| Formula | Symmetry | System | Functional | Remark | Result |
|---|---|---|---|---|---|
| ordered Hf0.5Zr0.5O2 | No. 7 | (Vac_O + Vac_O) complex, an ordered alloy, in its lowest form at each charge | r2SCAN meta-GGA | not checked against measurements | relaxation volume (charge 0) -4.1 Å³; slope of the formation energy with tensile biaxial strain in the (001) plane (charge 0) 15 meV/%; slope of the formation energy with tensile strain under uniaxial stress along [100] (charge 0) 13 meV/% |
| amorphous phase of In-Ga-Zn-O with 2:3:1 cation stoichiometry | - | H atom (neighbours Zn at 1.56 Å (which has 3 O); nearest O at 2.58 and 2.66 Å) at interstitial H (charge -1; as H on metal; nearest metals Zn at 1.6 Å, Ga at 2.6 Å, Ga at 2.7 Å, Ga at 3.1 Å and Ga at 3.1 Å) | LAK on r²SCAN geometries | such values missed their lab check, which had only other elements; a learned potential made the glass; usually not the lowest form at this charge | quadrupole coupling C_Q of ²H 0.064 MHz; field-gradient asymmetry η 0.12 |
| gaseous SnCl2(CO) | - | name: carbonyldichlorotin | ωB97M-V//ωB97X-D3(BJ) | - | change in the cation's energy on relaxing from the neutral's geometry -0.43 eV; change in the anion's energy on relaxing from the neutral's geometry (the anion is in loosely held pieces) -0.74 eV |
| gas-phase reaction ZrEt → Zr + Et | - | - | ωB97M-V//PBE0-D3(BJ) | not checked against measurements; a ground state's spin is unsure; spin-orbit coupling is treated only roughly | bond dissociation enthalpy at 298 K 222.8 kJ/mol; Gibbs energy of reaction at 298 K and 1 bar 186 kJ/mol; Gibbs energy of reaction at 500 K and 1 bar 161 kJ/mol; Gibbs energy of reaction at 700 K and 1 bar 134 kJ/mol |